{"compound": "monoclinic HfO₂(001) after amination, with bridge-bonded NH₂ at 3.8 nm⁻² and bridge-bonded OH at 3.8 nm⁻²", "system": "C atom (in C6O6W; bonded to O and W; C-O 1.15 Å, C-W 2.05 Å; one of 4 alike) of reacted W(CO)6 (turned into C6H2NO6W (with NH2 from the slab, on Hf)), θ = 0.95 nm⁻²", "method": "PBEsol ΔSCF on r²SCAN+rVV10 geometries", "remark": "its lab check passed, but had no case like this; the surface is metastable, as it has a lower form; other products may be lower", "core-level C 1s binding energy (from the vacuum level of the adsorbate-free surface, calibrated to one measured line) [eV]": 291.21}